First-principles data

| compound | space group | system | method | r_min(H–Ga), charge state q = -2 [angstrom] | off-center displacement of H (charge state -2) [angstrom] |
|---|---|---|---|---|---|
| ordered Ga0.75Al0.25P | P-43m | hydrogen incorporated on the phosphorus sublattice (H_P), atomically ordered alloy | r2SCAN | 1.56 | 1.08 |